Calculated properties

[HSE06 ΔSCF on r²SCAN+rVV10 geometries] bare β-Ga2O3(010), surface Ga atom (bonded to 5 O; 1.7 Å below the adsorbate-free surface's top heavy atom) beside reacted GaMe3 (split into C2H6Ga (on O) and CH3 (on Ga)), coverage 0.73 per nm² (remark: its lab check passed, but had no case like this; the surface is metastable, as it has a lower form; other products may be lower): gallium 2p3/2 core-electron binding energy shift (ΔCEBE) from the same level in the substrate = 0.37 eV